Calculated properties

[r2SCAN meta-GGA] Cl1 Hg2 P3 (space group C2/c), 300 K: median free path ℓ of the phonons that carry heat = 10 nm, median group velocity of heat-carrying phonons = 1.6 km s⁻¹, median phonon lifetime (heat-carrying modes) = 7.6 ps
[r2SCAN+rVV10] Bi1 Sb1 Se3 (space group Pnma), 300 K: median free path ℓ of the phonons that carry heat = 20 nm, median group velocity of heat-carrying phonons = 1.4 km s⁻¹, median phonon lifetime (heat-carrying modes) = 13 ps
[r2SCAN+rVV10] 6R-PbI2 (space group R-3m), 300 K: median free path ℓ of the phonons that carry heat = 14 nm, median group velocity of heat-carrying phonons = 1.0 km s⁻¹, median phonon lifetime (heat-carrying modes) = 12 ps
[r2SCAN meta-GGA] stibiocolumbite (NbSbO4), 300 K: median free path ℓ of the phonons that carry heat = 8.0 nm, median group velocity of heat-carrying phonons = 2.3 km s⁻¹, median phonon lifetime (heat-carrying modes) = 3.6 ps
[r2SCAN meta-GGA] La2Zr2O5S2 (space group I4/mmm), at 300 K: median free path ℓ of the phonons that carry heat = 56 nm, median group velocity of heat-carrying phonons = 3.0 km s⁻¹, median phonon lifetime (heat-carrying modes) = 16 ps
[r2SCAN meta-GGA] CaZn3O4 (space group Cm), at 300 K: median free path ℓ of the phonons that carry heat = 25 nm, median group velocity of heat-carrying phonons = 2.5 km s⁻¹, median phonon lifetime (heat-carrying modes) = 9.4 ps
[r2SCAN meta-GGA] Ga1 Li1 O6 Se2 (space group I-42d), 300 K: median free path ℓ of the phonons that carry heat = 32 nm, median group velocity of heat-carrying phonons = 2.4 km s⁻¹, median phonon lifetime (heat-carrying modes) = 11 ps
[r2SCAN meta-GGA] CuInSnS4 (copper indium tin sulfide) (space group Imma), 600 K: median free path ℓ of the phonons that carry heat = 37 nm, median group velocity of heat-carrying phonons = 2.6 km s⁻¹, median phonon lifetime (heat-carrying modes) = 11 ps
[r2SCAN meta-GGA] F1 La1 O3 Si1 (space group P-62c), 600 K: median free path ℓ of the phonons that carry heat = 6.3 nm, median group velocity of heat-carrying phonons = 2.7 km s⁻¹, median phonon lifetime (heat-carrying modes) = 2.7 ps
[r2SCAN meta-GGA] PrTaO4 (praseodymium tantalum oxide) (space group P21/c), 600 K: median free path ℓ of the phonons that carry heat = 3.4 nm, median group velocity of heat-carrying phonons = 2.4 km s⁻¹, median phonon lifetime (heat-carrying modes) = 1.4 ps
[r2SCAN+rVV10] TlDyS2 (thallium dysprosium sulfide) (space group R-3m), 300 K: median free path ℓ of the phonons that carry heat = 12 nm, median group velocity of heat-carrying phonons = 1.9 km s⁻¹, median phonon lifetime (heat-carrying modes) = 6.4 ps
[r2SCAN meta-GGA] F3 Na1 O8 Pr2 S2 (space group C2/c), 300 K: median free path ℓ of the phonons that carry heat = 13 nm, median group velocity of heat-carrying phonons = 2.8 km s⁻¹, median phonon lifetime (heat-carrying modes) = 4.5 ps